Task: estimate the DFT-r2SCAN result for orthorhombic ZnAlGeN3 (#20).
Answer: ρ 5.20 g/cc, E_hull (compound itself excluded from the hull) 16 meV atom⁻¹ and cohesive energy 4.62 eV per atom